{"compound": "ordered PtS0.75Se0.75Te0.5", "space_group": "Pm", "method": "PBE", "remark": "doubtful: it includes the strain energy of another functional's geometry", "formation energy [eV per atom]": -0.34}
{"compound": "Al3CuLa", "space_group": "I4mm", "method": "PET-MAD-S 1.6 (machine-learned potential)", "formation energy [eV per atom]": -0.51}
{"compound": "Hf2O9Pb3Zr", "space_group": "Amm2", "method": "PBEsol", "formation energy [eV per atom]": -2.61}
{"compound": "Ca3SnH2", "space_group": "Cmcm", "method": "PBEsol", "formation energy [eV per atom]": -0.68}
{"compound": "wolframite-type scandium tantalate", "method": "PBE", "remark": "doubtful: it includes the strain energy of another functional's geometry", "formation energy [eV per atom]": -3.17}
{"compound": "Ge3Si2Sn", "space_group": "P3m1", "method": "PBE", "remark": "doubtful: it includes the strain energy of another functional's geometry", "formation energy [eV per atom]": 0.09}
{"compound": "ordered BeCd0.5Zn0.5Te2", "space_group": "Cm", "method": "PET-OMat-S (machine-learned potential)", "formation energy [eV per atom]": -0.39}
{"compound": "MnP-type nickel monosilicide", "method": "RPBE", "remark": "doubtful: it includes the strain energy of another functional's geometry", "formation energy [eV per atom]": -0.43, "measured": "formation enthalpy -85.9 kJ/mol, or -0.445 eV/atom"}
{"compound": "MoReS4", "space_group": "Pm", "system": "sheet, 1 layer", "method": "rev-vdW-DF2", "formation energy [eV per atom]": -0.65}
{"compound": "WMoO6", "space_group": "Pm", "system": "sheet, 1 layer", "method": "r2SCAN", "remark": "doubtful: it includes the strain energy of another functional's geometry", "formation energy [eV per atom]": -2.13}
{"compound": "CaCd3C4O12", "space_group": "P-1", "method": "r2SCAN", "formation energy [eV per atom]": -1.73}
{"compound": "ordered Hf0.8Zr0.2Se2", "space_group": "C2/m", "method": "r²SCAN+D3(BJ)", "formation energy [eV per atom]": -1.57}
{"compound": "ordered Mg0.25Zn0.5Hg0.25Se", "space_group": "Pmm2", "method": "LDA", "formation energy [eV per atom]": -0.65}
{"compound": "MgCd2ZnTeS3", "space_group": "P1", "method": "PBEsol", "formation energy [eV per atom]": -0.74}
{"compound": "MoN6Ti3Zr2", "space_group": "Cm", "method": "PET-OMat-S (machine-learned potential)", "formation energy [eV per atom]": -1.51}
{"compound": "Hf5Te4", "space_group": "I4/m", "method": "PET-OMAD-S (machine-learned potential)", "formation energy [eV per atom]": -0.70}
{"compound": "ordered W0.5Mo0.5PI", "space_group": "Pmc21", "method": "r²SCAN+D3(BJ)", "formation energy [eV per atom]": -0.03}
{"compound": "Al2FeLiNi2", "space_group": "Pm", "method": "PBE", "formation energy [eV per atom]": -0.34}
{"compound": "CoPdSi2", "space_group": "P21", "method": "PBEsol", "formation energy [eV per atom]": -0.52}
{"compound": "M-type LuTaO4", "space_group": "C2/c", "method": "PBE", "formation energy [eV per atom]": -3.29}
{"compound": "Cu3AgI4", "space_group": "P-43m", "method": "r2SCAN", "remark": "doubtful: it includes the strain energy of another functional's geometry", "formation energy [eV per atom]": -0.32}
{"compound": "MnP-type nickel germanide", "method": "PET-OMat-S (machine-learned potential)", "formation energy [eV per atom]": -0.29}
{"compound": "BaPbCaWO6", "space_group": "I-4", "method": "PBEsol", "formation energy [eV per atom]": -2.46}
{"compound": "Al3As2P", "space_group": "P3m1", "method": "PBE+D3(BJ)", "remark": "doubtful: it includes the strain energy of another functional's geometry", "formation energy [eV per atom]": -0.46}